With GGA-PBEsol, we obtain for Ba₂LaTaSe₆ (R3̄) a lowest optical phonon at the zone centre (negative if imaginary) of 25.44 cm⁻¹.
With GGA-PBEsol, we obtain for MgAl (Pm3̄m) a volume of 19.0 Å³/atom.
With HISS, we obtain for Ca6S5Se (C2/m) (-2% uniaxial strain along [100]) a theoretical smallest direct gap of 4.372 eV.
With GGA-PBEsol, we obtain for CdHe2TiF6 (Fm-3m) a volume of 13.7 Å³/atom.
Calculations on Rb₃AsSe₄ (I4̄3m) with GW (G0W0@PBE) yield a theoretical band gap of 3.08 eV.
Calculations on TiPtSi (Pnma) with HSE yield a volume of 14.6 Å³/atom.
Calculations on Rb₂SiF₂Cl₄ (C2/m) with HSE (remark: without LO-TO splitting) yield a top optical phonon of 852 cm-1.
Calculations on Ga3BP3Sb (Amm2) with PET-OMat-S (machine-learned potential) (remark: without LO-TO splitting) yield a top optical phonon of 597 cm-1.
With GW (G0W0@r2SCAN), we obtain for In₂Ga₄PAs₅ (Pmm2) (uniaxial [001] strain of -3.6%, laterally clamped) a theoretical smallest direct gap of 1.332 eV.
With r²SCAN, we obtain for LaCuS₂ (P3m1) ([0001]–[11̄00] shear strain: +1.5%) a theoretical band gap of 1.78 eV.
Calculations on InGeSb (P63mc) with r²SCAN yield a density of 6.439 g/cm³, a mean distance to the nearest neighbour of 2.860 Å, a lattice constant a of 4.100 Å, a lattice constant c of 10.95 Å and a mean distance from the Ge site to its 6 nearest neighbours of 2.899 Å.
Calculations on ordered Na₀.₅Li₀.₅BeP (P3̄m1) with DFT-LDA yield a theoretical smallest direct gap of 1.937 eV.